First-principles data

bismuth monoiodide in F-43m
functional: r2SCAN+D3(BJ)
N(EF): 1.268 states/eV per atom
Fermi velocity averaged over the Fermi surface: 3.587 10⁵ m/s

rock-salt cupric oxide, 12 GPa
functional: WC
N(EF): 0.671 states/eV per atom
Fermi velocity averaged over the Fermi surface: 4.949 10⁵ m/s

ScNbC2 in R-3m, under biaxial strain of +1% in the (0001) plane
functional: vdW-DF-C09
N(EF): 0.160 states/eV per atom
Fermi velocity averaged over the Fermi surface: 5.263 10⁵ m/s

NbSiC2 in P63mc, 12 GPa
functional: GGA-PBE
N(EF): 0.432 states/eV per atom

Ti2Se3Te in P3m1, +0.5% biaxial strain in the (0001) plane
functional: DFT-LDA
N(EF): 0.474 states/eV per atom
energy difference ΔE with respect to the unstrained lattice: 0.325 meV atom⁻¹
average in-plane stress (tensile positive): 0.581 GPa

LiAg3 in P63/mmc
functional: GGA-PBEsol
N(EF): 0.317 states/eV per atom

nickel disilicide in Fm-3m
functional: DFT-LDA
N(EF): 0.288 states/eV per atom
Fermi velocity averaged over the Fermi surface: 6.688 10⁵ m/s
GH: 54.84 GPa
Young's modulus (Voigt–Reuss–Hill average): 148.3 GPa
C11: 209.3 GPa
C12: 145.5 GPa

HfWAl in P-6m2
functional: GGA-PBEsol
N(EF): 0.413 states/eV per atom
Fermi velocity averaged over the Fermi surface: 6.150 10⁵ m/s